compound	symmetry	system	functional	remark	result
α-Al2O3	R-3c	Hf on Al's site next to N on O's site, charge -1, spin 1/2, about C1 symmetry, nucleus: N with 3 Al at 1.82 to 1.92 Å and 1 Hf at 2.05 Å, part of the defect, 2.05 Å from the atom with the most spin	HSE06	-	smallest-magnitude principal value of the ¹⁴N hyperfine tensor -0.40 MHz; ¹⁴N A-tensor eigenvalue of intermediate magnitude -1.22 MHz; ¹⁴N HFC tensor principal value of greatest magnitude -1.46 MHz; core spin-polarisation contribution to the ¹⁴N Fermi contact term 0.54 MHz
F_O in amorphous In-Ga-Zn-O (In:Ga:Zn = 1:3:6)	-	O site originally coordinated by Ga (1.93 Å) and three Zn (1.96, 1.99 and 2.05 Å)	HSE06 (relaxed in HSE06)	a learned potential made the glass; not checked against measurements; one site in one model; includes a lasting rearrangement of the glass	Fermi level, counted upwards from the conduction band minimum, at which the ion takes two electrons and parts into a neutral O vacancy and a distant ion (charge +1) 0.63 eV
gas-phase protonolysis CpIn + CH3OH → In(CH3O) + CpH	-	-	transition-state theory with Eckart tunneling on CCSD(T)//ωB97X-D3(BJ)	the same calculation in ωB97M-V missed its lab check on rates; its basis overbinds saddles with such heavy atoms, so the barrier is probably too low	base-10 logarithm of the limiting high-pressure rate constant k_∞ in cm³ molecule⁻¹ s⁻¹ at 100 °C -22.9; base-10 logarithm of the limiting high-pressure rate constant k_∞ in cm³ molecule⁻¹ s⁻¹ at 200 °C -20.9; base-10 logarithm of the limiting high-pressure rate constant k_∞ in cm³ molecule⁻¹ s⁻¹ at 300 °C -19.6; base-10 logarithm of the limiting high-pressure rate constant k_∞ in cm³ molecule⁻¹ s⁻¹ at 400 °C -18.6
the reaction SiH3CH3* → SiH2CH3* + H* on Ni/Si-terminated NiSi(111) precovered with 1.9 Me-amd per nm²	-	1.54 nm² cell, Me-amd: N,N'-dimethylacetamidinate	harmonic transition-state theory on r²SCAN+rVV10//rev-vdW-DF2	the same calculation in rev-vdW-DF2 missed its lab check on clean surfaces' barriers; the layer rearranges into a higher form than its reference, and a lower one may exist; the search may have missed a lower arrangement of the layer	log₁₀(k_−1/s⁻¹), reverse step, per site with θ = 1 for each reacting adsorbate, T = 300 °C -0.1
first transition state in the aqueous cleavage of the Si-O bond of Si(CH3)2(OH)-OSi(OH)3 (a cluster model of a low-k organosilicate) by HF with HCl	-	3 further explicit waters, etchant at 1 mol/L, its parts already together, associative path; at this point: Si-F forms and 2 H transfers	ωB97M-V/SMD//B3LYP-D4	-	Si(central)–O(leaving) Wiberg index 0.72; charge of the central Si in Knizia's intrinsic atomic orbital scheme 1.69 e; IAO charge on the leaving O -1.00 e; Wiberg bond order (WBO) of the forming silicon–fluorine bond 0.22
bismuth at the Σ13 (431)[-111] symmetric tilt boundary of body-centered cubic Mo	-	solute swapped for a Mo atom 2.9 Å from the plane of the boundary, one per 1.01 nm² of boundary area	r²SCAN	this method missed its lab check	ΔE_seg (bulk Mo substitutional reference, negative = exothermic segregation) -0.10 eV
Ir(111) surface with a 1/4 ML (2×2) oxygen overlayer in fcc hollow sites	-	C atom (in C2H6ClSi; bonded to 3 H and Si; one of 2 alike) of reacted SiMe2Cl2 (split into C2H6ClSi (on Ir and O) and Cl (on Ir)), adsorbed at an areal density of 0.98/nm²	RPBE ΔSCF on r²SCAN+rVV10 geometries	not checked against measurements; other products may be lower	core-level C 1s binding-energy shift (relative to C bonded to 3 H and Si in gaseous SiMe2Cl2, after adding the adsorbate-free surface's work function) -1.28 eV
amorphous HfO2 bearing 6.7 OH groups per square nanometer	-	surface Hf atom (bonded to 6 O, and to F of the adsorbate; 3.3 Å below the adsorbate-free surface's top heavy atom) beside intact adsorbed SiMe3F, adsorbed at an areal density of 0.84/nm²	PBEsol ΔSCF on r²SCAN+rVV10 geometries	its lab check passed, but had no case like this; one small patch, and a learned potential made the glass; its calibration, in a metal, may not carry over; less sure for a transition metal in a compound	E_B(Hf 4f7/2) (adsorbate-free surface E_vac = 0, calibrated to one experimental line) 20.49 eV
initially clean buckled-dimer Si(100)-p(2×2) with 13.5 F atoms added per nm²	-	one impact of a neutral 75 eV Ar atom, impact along the surface normal, aimed at 0.1 Å from the centre of the broadest gap between the top-lying atoms, b = 1.44 Å relative to F 0.5 Å below the top and b = 0.89 Å relative to Si 3.5 Å below the top, slab at 0 K	r²SCAN	not checked against measurements; the slab is thin for this impact; one trajectory, not a mean	net energy change after the Ar impact: relaxed slab with the Ar plus whatever left it at rest, minus pristine slab plus free Ar 10.76 eV
HfO2/SiO2/(001) Si heterostructure	-	Si atom (bonded to 3 O at 1.66 to 1.67 Å and 1 Hf at 3.08 Å; 1.4 Å from the defect's centre; 2.6 Å into the amorphous SiO2 from the Si/SiO2 interface at the channel's lower face) at an O vacancy (charge 0; 2.6 Å into the amorphous SiO2 from the SiO2/HfO2 interface nearest the channel's lower face) in a stack	HSE06	one small model of the interface	q_Si (IAO, ground state) 1.04 e
hydrogen-free silicon oxycarbide glass with 9 atomic percent carbon (simulated as Si42C10O64)	-	reaction Si-C + H2S → Si-SH + H-C of one molecule with one Si-C bond, one typical bond, r(Si–C) = 1.89 Å, CN(attacked Si) = 2 O + 2 C, CN(leaving C) = 4 Si, θ at C = 82°, 112°, 120° relative to the bond	transition-state theory on r²SCAN+rVV10	not checked against measurements; the glass is a bond-switching model; no tunnelling or back reaction	common logarithm of the preexponential factor A in s⁻¹ (T = 900 °C, zero-point contribution included) 10.6
gas-phase formation of SiCl(CH3)2(SCH3) and CH4 from SiCl(CH3)3 and CH3SH by protonolysis	-	-	CCSD(T)//ωB97X-D3(BJ)	the same calculation in ωB97M-V missed its lab check on activation energies	activation enthalpy at 298 K relative to the separated reactants on the singlet surface 219.1 kJ mol⁻¹
lone Mg adatom on stepped Ti(0001) at the B step (triangular microfacet)	-	-	transition-state theory on RPBE with PBEsol's prefactor	the same calculation in r2SCAN+rVV10 missed its lab check on barriers	rate constant k(25 °C) per path for terrace hops 1.3e+11 s⁻¹
4H-SiC	P63mc, No. 186	Ti-for-Si substitution adjacent to a Be-for-Si substitution, most stable geometry for each charge state	HSE06	not checked against measurements	relaxation volume ΔV_rel of the -1 charge state, Fermi energy at the valence band edge 4.7 Å³; relaxation volume at charge -1, Fermi level at the bottom of the conduction band 4.3 Å³; change in formation energy per unit tensile biaxial strain in the (001) plane for charge state -1 with the Fermi level at the valence band maximum -140 meV/%; strain derivative of the defect formation energy for uniaxial stress along [100] (tensile strain positive), charge state -1, E_F at the VBM, minimum over defect orientations -66 meV/%; strain coefficient of the formation energy (tension positive) for uniaxial loading along [100] with free lateral relaxation, most positive over orientations, charge -1, Fermi level at E_V -45 meV/%
amorphous InGaZnO_x (In/Ga/Zn molar ratio 2/1/3)	-	O atom (bonded to 1 In and 3 Zn; 3.32 Å from the defect) at an O vacancy (charge 0; the missing O was bonded to 1 In, 1 Ga and 2 Zn; nearest metals Zn at 1.6 Å, Zn at 1.6 Å, In at 2.0 Å, Ga at 2.3 Å and Zn at 3.3 Å)	LAK on r²SCAN geometries	such values missed their lab check; a learned potential made the glass; the sign means little, as η is near 1	¹⁷O quadrupolar coupling constant C_Q 2.26 MHz
amorphous In-Ga oxide (In:Ga = 1:5)	-	In atom (bonded to 6 O; to 5 O without the defect; 2.78 Å from the defect) at interstitial H (charge +1; as a hydroxyl; nearest metals Ga at 2.5 Å, Ga at 2.6 Å, In at 2.8 Å, Ga at 2.8 Å and Ga at 2.8 Å)	LAK on r²SCAN geometries	such values missed their lab check, which had only other elements; a learned potential made the glass; includes a lasting rearrangement of the glass	C_Q(¹¹⁵In) -104 MHz